DFT results

We ran HSE06 on r2SCAN+rVV10 geometries on Al0.75Sc0.25N in the flat-layer P6_3/mmc-type hexagonal structure (planarity imposed), 16.7% of cation sites occupied by Y (+2% biaxial strain relative to the wurtzite phase's (0001) plane, one Al28Sc12Y8N48 SQS cell) (remark: this method missed its lab check) and found that its calculated electronic band gap (counting any defect levels) is 2.4 eV.
When Si-doped Σ9 (221)[1-10] symmetric tilt grain boundary of fcc Cu (solute coverage of one atom per 0.77 nm²) is calculated with RPBE (remark: the same calculation in r2SCAN missed its lab check), the impurity segregation energy from substitutional solution in bulk copper, energetically most favourable site (negative if bound) is -0.20 eV.
When an ordered monolayer of the amine C10H6F17N (R-NH2 → RNH2*, R = 1H,1H,2H,2H-perfluorodecyl) on clean alpha-Al2O3 (0001) (Γ = 2.56 molecules nm⁻², 1/cell) is calculated with BEEF-vdW on rev-vdW-DF2 geometries (remark: this kind of calculation missed its lab check; such changes were mostly too negative), the surface-dipole contribution to the work function change on coating (vacuum-level step, no band bending) is -2.03 eV.
When gaseous Mn(OH)(CO)3⁻ (anion of: tricarbonyl(hydroxo)manganese) is calculated with ωB97M-V//ωB97X-D3(BJ), the spin multiplicity of the lowest electronic state is 2.
We ran HSE06 at r2SCAN's lattice on a N–Li defect pair (NO–LiZn) in monoclinic IGZO [P2/m] (Ga and Zn ordered in rows, charge +3, C1 symmetry, local vibrational mode: the highest of 3 found about its light atoms) (remark: its lab check passed, but had no case like this; further local modes may be missing) and found that its harmonic frequency ω is 1211 cm^-1.
When the reaction Mo(CH3)F5* + H* → MoF5* + CH4* on the Mo(321) surface is calculated with rev-vdW-DF2 (remark: this method puts whole depositions too far uphill), the reaction energy with each species adsorbed separately is -0.73 eV.
When a substitutional Cr impurity (CrW) in cubic tungsten [Im-3m] is calculated with PBEsol (remark: this method missed its lab check), the isotropic elastic dipole (positive for lattice expansion) is -7.7 eV.
When an antiparallel bilayer of SnSe2 on ZrSe2 with its upper layer shifted 5/12 of the cell's long diagonal from AbC CbA stacking (sites lettered from the bottom, anions in capitals, strained to a common lattice, AbC AcB is at 1/3) is calculated with r2SCAN+rVV10 (remark: not checked against measurements), the total energy minus that of the AbC AcB-stacked structure is 10.64 meV per unit cell, the perpendicular distance between facing atomic planes of neighbouring layers is 3.179 Å and the Δφ (electrostatic potential in vacuum, above minus below) is 56.9 mV.
We ran RPBE on an ordered alloy with Be on 1 of 8 Al sites in AlN [P63mc] (wurtzite structure, neutral Al7BeN8 cell of symmetry P3m1, in tension along [0001], other stresses relaxed) and found that its true axial stress σ_t under 1% tensile strain is 1.99 GPa, its true axial stress σ_t under 2.5% tensile strain is 5.24 GPa, its true axial stress σ_t under 5% tensile strain is 12.0 GPa, its true axial stress σ_t under 7.5% tensile strain is 19.6 GPa, its true axial stress σ_t under 8.8% tensile strain is 23.1 GPa and its true axial stress σ_t under 10% tensile strain is 26.4 GPa.
When the polar Pca2₁ phase of HfO2 with 9.38 cat.% Mn and compensating vacancies on 4.69% of O sites (stress-free, one Hf29Mn3O61 SQS, homogeneous ferroelectric reversal along the tetragonal-mediated path) is calculated with HSE06 on r2SCAN+rVV10 geometries (remark: not checked against measurements; the polar phase is strongly distorted; the tetragonal structure is distorted; the reversed state isn't stable), the energy barrier to the tetragonal phase is 10.5 meV per formula unit.
When Pt_5 on clean TiN(100) (lowest-energy geometry found, no chemical reaction with the support) is calculated with RPBE (remark: the same calculation in r2SCAN+rVV10 missed its lab check; a larger cell may hold a lower, longer shape), the energy per atom to break the cluster up completely into isolated adatoms on the surface is 0.57 eV, the detachment energy of one atom to an isolated adatom is 0.75 eV, the energy per atom above the bulk-metal reference is 0.82 eV, the binding energy per atom relative to free atoms (positive = bound) is 4.01 eV and the dissociation energy into adsorbed 3-atom and 2-atom clusters is 0.91 eV.
We ran LC-ωPBE on an As DB [one Al, one Ga, one In back-bonded] near the Al2O3/As-terminated In0.5Ga0.5As(001) interface (1.1 Å into the In0.5Ga0.5As from interface 1, the upper As-terminated (001) face of In0.5Ga0.5As against Al2O3, total charge 0, reaction: among the atoms of As• + HF, a step that breaks F-H and forms As-H) (remark: one path at one site in one model; a more direct path may be much lower; not checked against measurements) and found that its E_TS − E_IS is 0.01 eV and its E_a,rev is 0.96 eV.